{"formula": "C4H12F4O2Se2Sn2", "sg": "#2", "case": "under 1 GPa", "xc": "r²SCAN+D3(BJ)-ATM", "hole effective mass mh* harmonically averaged over directions [m_e]": 2.065}
{"formula": "LiPbCoH6", "sg": "#156", "xc": "r²SCAN", "remark": "doubtful", "hole effective mass mh* harmonically averaged over directions [m_e]": 3.217}
{"formula": "AtIBr2", "sg": "Cmc21", "xc": "TASK", "hole effective mass mh* harmonically averaged over directions [m_e]": 1.890}
{"formula": "Ba2Zn2PSbO", "sg": "#8", "case": "at the lattice parameters of Ba2Zn2PAsO", "xc": "GGA-PBEsol", "remark": "doubtful: the gap is so narrow that the bands may be inverted", "hole effective mass mh* harmonically averaged over directions [m_e]": 0.201}
{"formula": "CHCl3", "sg": "P63", "case": "at 3 GPa", "xc": "optPBE-vdW", "hole effective mass mh* harmonically averaged over directions [m_e]": 3.054}
{"formula": "Zn2Al2N2SO", "sg": "#6", "case": "at the lattice parameters of Zn2Ga2N2SO", "xc": "MS1", "hole effective mass mh* harmonically averaged over directions [m_e]": 0.583}
{"formula": "β-SnS", "sg": "Cmcm", "case": "+2% biaxial strain in the (010) plane, other dimensions held", "xc": "mBJ", "hole effective mass mh* harmonically averaged over directions [m_e]": 0.192, "experiment": "unstrained SnS (orthorhombic, Pnma): hole mass = 0.95 m_e (density-of-states)"}
{"formula": "C2BrNO", "sg": "#2", "case": "at the lattice parameters of C2ClNO", "xc": "HSE06+D3", "remark": "doubtful", "hole effective mass mh* harmonically averaged over directions [m_e]": 3.404}
{"formula": "InB3N4", "sg": "#38", "xc": "MS2", "hole effective mass mh* harmonically averaged over directions [m_e]": 0.576}
{"formula": "ordered Cd0.2Zn0.8Se0.6Te0.4", "sg": "#8", "case": "(001) biaxial strain, ε∥ = +1.6%, ε⊥ = 0", "xc": "r²SCAN", "remark": "doubtful", "hole effective mass mh* harmonically averaged over directions [m_e]": 0.273}
{"formula": "ordered Mg0.25Cd0.25Hg0.5Se", "sg": "#2", "case": "+2.4% (010) biaxial strain", "xc": "r²SCAN", "hole effective mass mh* harmonically averaged over directions [m_e]": 0.751, "strain-induced change in total energy [meV/atom]": 3.145, "⟨σ∥⟩ (tension positive) [GPa]": 0.816}
{"formula": "CsAgCdTe2", "sg": "I-4m2", "xc": "WC", "hole effective mass mh* harmonically averaged over directions [m_e]": 0.388, "optical transition energy (median) [eV]": 4.005}
{"formula": "ordered Cs0.5K0.25Rb0.25Mg0.5Cd0.5Sb", "sg": "#42", "xc": "TASK", "hole effective mass mh* harmonically averaged over directions [m_e]": 0.474}
{"formula": "LaSiO", "sg": "R-3m", "xc": "GGA-PBEsol", "hole effective mass mh* harmonically averaged over directions [m_e]": 1.400}
{"formula": "NiPt3O8", "sg": "P-3m1", "case": "+2.25% biaxial strain in the (0001) plane", "xc": "rev-vdW-DF2", "hole effective mass mh* harmonically averaged over directions [m_e]": 2.728, "strain-induced change in total energy [meV/atom]": 13.41, "⟨σ∥⟩ (tension positive) [GPa]": 8.472}
{"formula": "CCl2F2", "sg": "#43", "case": "under 2 GPa", "xc": "rev-vdW-DF2", "remark": "doubtful: two programs disagree under rev-vdW-DF2", "hole effective mass mh* harmonically averaged over directions [m_e]": 5.881}
{"formula": "Ba5Bi2O2", "sg": "#123", "xc": "SCAN", "hole effective mass mh* harmonically averaged over directions [m_e]": 0.189}
{"formula": "InB4PSb4", "sg": "#82", "xc": "SCAN+rVV10", "hole effective mass mh* harmonically averaged over directions [m_e]": 0.229}
{"formula": "Pb2MgSn2Te5", "sg": "#166", "xc": "r²SCAN", "hole effective mass mh* harmonically averaged over directions [m_e]": 0.118}
{"formula": "Ba4Zn2PNAs2", "sg": "#6", "case": "-0.5% (001) biaxial strain", "xc": "GGA-PBEsol", "hole effective mass mh* harmonically averaged over directions [m_e]": 0.255, "strain-induced change in total energy [meV/atom]": 0.341, "⟨σ∥⟩ (tension positive) [GPa]": -0.358}
{"formula": "ordered AgAl0.5Ga0.5Te2", "sg": "#82", "xc": "GGA-PBEsol", "hole effective mass mh* harmonically averaged over directions [m_e]": 0.159}
{"formula": "C6H12Se2", "sg": "P-1", "xc": "r²SCAN+D3(BJ)-ATM", "remark": "doubtful", "hole effective mass mh* harmonically averaged over directions [m_e]": 4.155}
{"formula": "YInAl2O6", "sg": "Cm", "xc": "r²SCAN+D3(BJ)", "hole effective mass mh* harmonically averaged over directions [m_e]": 1.744}
{"formula": "ZnGa2S4", "sg": "P-3m1", "xc": "rev-vdW-DF2", "hole effective mass mh* harmonically averaged over directions [m_e]": 0.516}
{"formula": "C6H5ClN2", "sg": "#2", "xc": "r²SCAN+D4", "remark": "doubtful", "hole effective mass mh* harmonically averaged over directions [m_e]": 4.207}
{"formula": "Na3P", "sg": "#221", "xc": "WC", "hole effective mass mh* harmonically averaged over directions [m_e]": 1.424, "polycrystalline shear modulus in the Voigt-Reuss-Hill approximation [GPa]": 6.51, "Hill-averaged Young's modulus [GPa]": 16.89, "single-crystal elastic constant C11 [GPa]": 39.99, "single-crystal elastic constant C12 [GPa]": 0.87}
{"formula": "dolomite-type Mg0.5Cd0.5CO3", "sg": "#148", "case": "-1.5% uniaxial deformation along [11-20]", "xc": "r²SCAN", "remark": "doubtful", "hole effective mass mh* harmonically averaged over directions [m_e]": 2.633}
{"formula": "LaCdPS", "sg": "R-3m", "xc": "GGA-PBEsol", "hole effective mass mh* harmonically averaged over directions [m_e]": 0.632, "polycrystalline shear modulus in the Voigt-Reuss-Hill approximation [GPa]": 28.05, "Hill-averaged Young's modulus [GPa]": 73.75, "single-crystal elastic constant C11 [GPa]": 106.5, "single-crystal elastic constant C12 [GPa]": 54.99}
{"formula": "half-Heusler YNiSb", "case": "+0.8% (001) biaxial strain", "xc": "DFT-LDA", "remark": "doubtful: the gap is so narrow that the bands may be inverted", "hole effective mass mh* harmonically averaged over directions [m_e]": 0.270}
{"formula": "C6H6N2O2Te", "sg": "P-1", "case": "+2% biaxial strain in the (001) plane, other dimensions held", "xc": "r²SCAN+D3(BJ)", "hole effective mass mh* harmonically averaged over directions [m_e]": 2.432}
{"formula": "C3H5N9", "sg": "P-1", "xc": "r²SCAN+D3(BJ)", "remark": "doubtful", "hole effective mass mh* harmonically averaged over directions [m_e]": 5.390}
{"formula": "GaPbIO6", "sg": "P312", "xc": "r²SCAN", "hole effective mass mh* harmonically averaged over directions [m_e]": 0.650, "polycrystalline shear modulus in the Voigt-Reuss-Hill approximation [GPa]": 46.73, "Hill-averaged Young's modulus [GPa]": 122.4, "single-crystal elastic constant C11 [GPa]": 222.3, "single-crystal elastic constant C12 [GPa]": 107.9}